Computed values

Q: What does PBEsol give for B1 MgO in which 2 Mg atoms are replaced by Al and 2 O atoms by N, in 16 formula units (lowest arrangement found, stress-free, space group Fmmm, pseudocubic axes a ≤ b ≤ c) (remark: the same calculation in r2SCAN+rVV10 missed its lab check)?
A: The soft-mode frequency along the a axis is 208 cm^-1, the frequency of the soft mode polarized along b is 208 cm^-1, the soft phonon frequency for polarization along c is 224 cm^-1, the fractional soft-mode contribution to ε_ion along a is 0.21, the relative contribution of the soft mode to the lattice dielectric constant along b is 0.21 and the soft-mode dielectric strength normalised to the sum over all polar phonons (E ∥ c) is 0.11.

Task: estimate the harmonic transition-state theory on r²SCAN+rVV10//rev-vdW-DF2 result for HCOOH(ads) → CHOH(ads) + O(ads) on Mo(110) at a CH2CHCHCH2 precoverage of 1.8 nm⁻² (simulation cell of 1.12 nm² in the surface plane) (remark: the same calculation in rev-vdW-DF2 missed its lab check on clean surfaces' barriers; the layer has a lower arrangement that the search missed; the barrier may be too high, as the path starts above the reactants' lowest state; any barrier to entering the layer is left out).
Answer: log10 of the unblocked reaction probability per gas-surface encounter at 300 °C (no blocking by the layer) 0.0